Calculated properties

Crystal; Space group; System; Functional; Remark; Result
Ta5Ti3C8; C222; neutral carbon vacancy (site 3 of 3), 32-atom cell, from the pure elements; HSE06; doubtful: it includes the strain energy of another functional's geometry; defect formation energy 0.71 eV
Ba2RhNi; R3m; (11-20)-oriented surface, 6.4 Å film; PBEsol+DMFT; -; "largest persistent d-electron local moment in the paramagnet 0.342 μB; largest instantaneous d-shell magnetic moment 1.059 μB; m*/m_band 1.513"
Sc3AsS2; P-3m1; -; PBEsol+SOC; -; N(E) within ~0.4 eV of EF 0.422 states/eV per atom
Ba2CuO2F2; I4/mmm; neutral Cu vacancy, 35-atom cell, from the pure elements; PBEsol; -; defect formation energy 1.13 eV
BaAgVTe3; P21/m; (001)-oriented surface, 9.5 Å film; HISS; -; magnetic moment per atom 0.33 μB/atom
Fe2Co2PtNi; P-3m1; (10-10) surface, 14.0 Å film; PBEsol; -; magnetic moment per atom 1.65 μB/atom
Ba2MgF6; I4/mmm; -; HSE06; -; "lattice parameter a 4.050 angstrom; cell parameter along the c axis 16.54 angstrom; theoretical density 5.056 g/cm^3; avg. NN distance rNN 2.246 angstrom; shortest nearest-neighbor distance 1.928 angstrom"
LaAg2Zn2; I4/mmm; (100)-oriented surface, 4.3 Å film; r2SCAN; -; work function Φ 3.73 eV
Zr8N2O3; C2/m; (110)-oriented surface, 11.0 Å film; r2SCAN; -; work function Φ 3.13 eV
Zr8N2O; C2/m; (010) surface, 11.5 Å film; PBEsol; -; N(E) within ~0.2 eV of EF 0.779 states/eV per atom
TaNb4Cu4Si4; I4/m; neutral silicon vacancy, 26-atom cell, from the pure elements; r2SCAN+D3(BJ)-ATM; -; defect formation energy 3.82 eV
Ir2Rh; P-3m1; (0001) surface, 6.6 Å film; TM; -; work function Φ 5.40 eV
ordered CdS0.25Se0.5Te0.25; Pma2; neutral tellurium-on-selenium antisite (site 2 of 2), 32-atom cell, from the pure elements; PET-OMAD-S (machine-learned potential); -; defect formation energy 0.44 eV
HfTa4C5; I4/m; (001)-oriented surface, 8.9 Å film; r2SCAN; -; surface formation energy 1.68 J m⁻²
ordered Mg0.5Zn0.5S; Pnma; (001)-oriented surface, 13.7 Å film; r2SCAN+D3(BJ); -; ionisation energy 5.91 eV
Ca2SnSe4; Pbam; (010) surface, 17.5 Å film; PBEsol+D3; -; ionisation energy 5.15 eV
Ti2CuSn; P4/mmm; Pt substituting for Cu, 1 in 8; PBEsol; -; ΔE_sub -1.44 eV
LaPt2ZnSi; P4/nmm; neutral C interstitial, 30-atom cell; optB88-vdW; -; N(E) within ~0.4 eV of EF 0.544 states/eV per atom
CrPd4; -; (001)-oriented slab, about 8 Å thick, with V for the outermost Cr; PBEsol; doubtful; "N(E) within ~0.2 eV of EF 1.164 states/eV per atom; spin polarization near EF 8.52 %; highest spin moment of any atom 3.043 μB"
TaNb3W5; Imm2; -; r2SCAN+D3(BJ)-ATM; -; "N(E) within ~0.4 eV of EF 0.622 states/eV per atom; energy of mixing ΔE_mix (reference states: Nb4W5 and Ta4W5, both in space group I4/mmm) 0.595 meV/atom"
PtAu4; I4/m; (101)-oriented surface, 10.3 Å film; HSE06; doubtful: it includes the strain energy of another functional's geometry; surface formation energy 1.18 J m⁻²
Ga3Al3N5Sb; P3m1; O substituting for N (site 1 of 5), 5% O; r2SCAN+rVV10; -; N(E) within ~0.4 eV of EF 0.082 states/eV per atom
Ba3Sr3Ca; P63/m; -; MS-B86bl; doubtful: it includes the strain energy of another functional's geometry; formation enthalpy 0.02 eV per atom
AlHfNbO6; P42nm; neutral niobium-on-hafnium antisite, 36-atom cell; LDA; -; "total magnetic moment per cell 1 μB; highest spin moment of any atom 0.414 μB"
PtBr2I2; P-1; neutral bromine vacancy (site 2 of 2), 30-atom cell; LDA; -; "total magnetic moment per cell 1 μB; highest spin moment of any atom 0.340 μB"
Li4UO5; I4/m; (110)-oriented surface, 4.7 Å film; HSE06; -; calculated band-gap energy 4.12 eV
Bi3Te4; R-3m; -; rev-vdW-DF2; -; volume 35.9 Å^3/atom
MgZn5SSe5; Pm; neutral selenium vacancy (site 3 of 5), 24-atom cell, from the pure elements; AM05; doubtful: it includes the strain energy of another functional's geometry; defect formation energy 3.86 eV
Rh5Pd; P4/mmm; (110)-oriented surface, 7.6 Å film; HSE06; -; N(E) within ~0.2 eV of EF 1.308 states/eV per atom
Zr2TiPtSi4; Pm; neutral platinum vacancy, 32-atom cell; r2SCAN; -; N(E) within ~0.4 eV of EF 0.472 states/eV per atom
B2 PdAl; Pm-3m; Pt substituting for Al, 1 in 16; HSE06; doubtful; ΔE_sub 0.33 eV
K5PdO2I; P4/mmm; calcium substitutional on potassium (14-fold site), 1 in 20; MS1; doubtful: it includes the strain energy of another functional's geometry; ΔE_sub -0.21 eV